DFT results

Formula; Symmetry; System; Functional; Remark; Result; observed
Ta3WSe8; Cm; neutral point defect Vac_Se (site 8 of 8), 36-atom cell, chemical potentials of the pure elements; mBEEF; doubtful: it includes the strain energy of another functional's geometry; formation energy E_f 1.86 eV; -
Ni3Ga7; Im-3m; neutral Ni vacancy, 40-atom cell; HSE12s; -; electronic density of states near the Fermi level (within about 0.4 eV) 0.185 states/eV per atom; -
Na2TiO3; C2/c; -; DFT (LDA); doubtful: it includes the strain energy of another functional's geometry; enthalpy of formation -2.71 eV per atom; Na2TiO3 (phase not stated): formation enthalpy -1576.1 kJ/mol (298 K)
ScHfPd4Si2; Amm2; -; r2SCAN+rVV10; -; electronic density of states near the Fermi level (within about 0.4 eV) 0.442 states/eV per atom; -
SrMgZn2F8; Cmmm; (010) surface, d_slab = 10.6 Å; DFT-HSE06; -; E_surf 0.39 J/m2; -
Ta4SnC2As; P-6m2; (11-20) surface, d_slab = 6.5 Å; DFT-r2SCAN; -; E_vac − E_F 4.28 eV; -
Be2Hf; P6/mmm; (11-20) surface, d_slab = 7.5 Å; optB86b-vdW; -; electronic density of states near the Fermi level (within about 0.2 eV) 1.016 states/eV per atom; -
ordered HfZr0.5Ti0.5N; Amm2; -; DFT-r2SCAN; -; electronic density of states near the Fermi level (within about 0.2 eV) 0.411 states/eV per atom; -
CdHg2S3; Cc; -; PET-MAD-S 1.6+D3(BJ) (machine-learned potential); -; "Hill-averaged shear modulus G_H 11.45 GPa; VRH Young's modulus 32.25 GPa; Poisson's ratio ν_H in the Hill approximation 0.408; polycrystalline longitudinal sound velocity 3.335 km/s; transverse acoustic velocity v_T in polycrystalline form 1.315 km/s; Debye temperature derived from elastic moduli 150.8 K"; -
ordered KHgAs0.5Sb0.5; P3m1; (11-20) surface, d_slab = 4.7 Å; r2SCAN+D4; -; CBM depth below vacuum 2.22 eV; -
SnSi5Ge6; P2; neutral Si interstitial, 24-atom cell; DFT-r2SCAN; doubtful; "net spin magnetisation per cell 0.327 Bohr magnetons; maximum atom-resolved spin moment 0.022 Bohr magnetons"; -
ZrNb3C4; R-3m; point defect B_C (next to 3 Nb and 3 Zr), on 1 of 16 sublattice sites; DFT-r2SCAN; -; "unit-cell parameter a 3.210 angstrom; unit-cell parameter c 31.53 angstrom; average of the 6 shortest interatomic distances from the doping site 2.309 angstrom; volumetric strain based on volume per atom 0.588 %"; -
CaIr2B2; Fddd; (010) surface, d_slab = 9.2 Å; rMS-RPBEl; -; electronic density of states near the Fermi level (within about 0.2 eV) 0.398 states/eV per atom; -
Zn2HfO4; Imma; neutral point defect Vac_O (next to 2 Hf and 2 Zn), 28 atoms per supercell; DD-r2SCANH; -; "computed widest gap in the density of states around E_F 4.062 eV; computed ε(lowest unoccupied) − ε(highest occupied) 4.062 eV"; -
KSnH; Ama2; -; SCAN; -; effective mass of electrons 0.46 m_e; -
Cs3Te2Se2; P-1; (110) surface, 8.8 Å film; DFT-r2SCAN; -; ionization potential (IP) 3.33 eV; -
ordered Fe3Si0.75Ge0.25; Pm-3m; -; SevenNet-0 (machine-learned potential); -; "transverse acoustic velocity v_T in polycrystalline form 2.506 km/s; Debye temperature derived from elastic moduli 376.0 K"; -
Hf4NbN5; I4/m; neutral N vacancy (next to 5 Hf and 1 Nb), 30-atom cell; DFT-HSE06; -; electronic density of states near the Fermi level (within about 0.4 eV) 0.239 states/eV per atom; -
TaIrZn2; I-4m2; -; PET-OMat-S (machine-learned potential); -; volume 15.2 Å^3/atom; -
ordered Mg0.125Cd0.875O; P3m1; point defect Zn_Cd (site 2 of 3), on 1 of 21 sublattice sites; HSE12s; -; "computed widest gap in the density of states around E_F 1.762 eV; computed ε(lowest unoccupied) − ε(highest occupied) 1.762 eV"; -
RuIrNi2Al4; R-3m; neutral point defect Al_Ir, 32-atom cell, chemical potentials of the pure elements; DFT (LDA); doubtful: it includes the strain energy of another functional's geometry; formation energy E_f 2.20 eV; -
MgHf4Se8; R-3m; W substituting for Hf (site 1 of 2), 1 in 8; DFT-PBEsol; -; electronic density of states near the Fermi level (within about 0.4 eV) 0.365 states/eV per atom; -
Cu6Zn; R-3; (10-11) surface, d_slab = 8.5 Å; DFT-PBEsol; -; E_surf 1.96 J/m2; -
Ta2Rh5Ni; Pbam; point defect Fe_Ni, on 1 of 4 sublattice sites; r2SCAN+rVV10; doubtful; net spin magnetisation per cell 2.291 Bohr magnetons; -
YMnGe; P4/nmm; (001) surface, d_slab = 14.3 Å; PBEsol+DMFT; -; "maximum long-time d-shell magnetic moment in the paramagnetic phase 2.444 Bohr magnetons; largest instantaneous d-shell moment m_inst 2.923 Bohr magnetons"; -
Mg9Si5; P63/m; -; r2SCAN+rVV10; doubtful: it includes the strain energy of another functional's geometry; enthalpy of formation -0.13 eV per atom; -
Ta4CoP; P4/mcc; -; DFT-r2SCAN; -; electronic density of states near the Fermi level (within about 0.4 eV) 0.644 states/eV per atom; -
Mg2FeRh4Ge; P4/mmm; neutral point defect Vac_Ge, 32 atoms per supercell; PBEsol+DMFT; -; "maximum long-time d-shell magnetic moment in the paramagnetic phase 2.966 Bohr magnetons; largest instantaneous d-shell moment m_inst 3.098 Bohr magnetons"; -
Bi2CuO4; I4/mmm; (100) surface, d_slab = 9.8 Å; DFT-r2SCAN; -; electronic density of states near the Fermi level (within about 0.2 eV) 0.157 states/eV per atom; -
Nb5WC2N4; Imm2; neutral N vacancy (next to 6 Nb), 24-atom cell; DFT-PBEsol; -; electronic density of states near the Fermi level (within about 0.4 eV) 0.296 states/eV per atom; -
Ir2PdSi2; P4/mbm; (100) surface, d_slab = 14.0 Å; SevenNet-0 (machine-learned potential); -; E_surf 1.06 J/m2; -
ordered In0.6Ga0.4P0.4As0.6; Cm; neutral point defect P_As (next to 3 Ga and 1 In), 30-atom cell, chemical potentials of the pure elements; DFT-PBEsol; -; formation energy E_f -0.05 eV; -